First-principles data

With DFT (r2SCAN), we obtain for BaBiSbSe2 in P21/m (no spin) a calculated density of 6.20 g/cm³, a cohesive energy of the solid of 3.47 eV per atom and a density of states at the Fermi energy of 0.023 per eV per atom. With DFT (r2SCAN), we obtain for the barium lanthanum nickel arsenide Ba$_2$La$_2$NiAs$_4$ in P$\bar{6}$m2 a largest site-resolved magnetic moment of 0.75 Bohr magnetons, a magnetization of 0.07 T and an absolute value of the spin polarization at E$_F$ of 85 %. Calculations on the neodymium zirconium nitride Nd$_2$Zr$_3$N$_3$ in P3m1 with DFT (r2SCAN) (remark: 4f moments left out; the magnetic order is undecided) yield a largest site-resolved magnetic moment of 0.15 Bohr magnetons, a magnetization of 0.04 T, an absolute value of the spin polarization at E$_F$ of 31 % and a lowest energy among non-FM spin configurations, referenced to FM of 2 meV per magnetic atom. With r2SCAN+rVV10, we obtain for the zinc chromium zirconium selenide ZnCr$_2$ZrSe$_6$ in I4$_1$/amd a calculated density of 5.45 g/cm³, an energy relative to competing phases of 48 meV/atom and a cohesive energy of the solid of 4.16 eV per atom. With r2SCAN+U, we obtain for the lithium iron titanium oxide Li$_5$Fe$_3$Ti$_2$O$_{10}$ in P1 an E$_{form}$ of -2.38 eV per atom. Calculations on the magnesium molybdenum oxide Mg$_2$MoO$_5$ in C2/c with DFT (r2SCAN) yield a calculated density of 4.27 g/cm³, an energy relative to competing phases of 39 meV/atom and a cohesive energy of the solid of 5.48 eV per atom. Calculations on the cobalt hydride Co$_4$H in Pm$\bar{3}$m (double counting: fixed, kelvin: 600) with PBEsol+DMFT at 600 K with a fixed double counting yield a relative DMFT spectral weight of the magnetic ions at the poorer gap edge (taken as 0 for no gap or a gap set by a wide band) of 0.00 %. Calculations on TbInSb2 in P3m1 with r2SCAN+rVV10 yield a calculated density of 6.71 g/cm³, an energy relative to competing phases of 32 meV/atom and a density of states at the Fermi energy of 0.13 per eV per atom.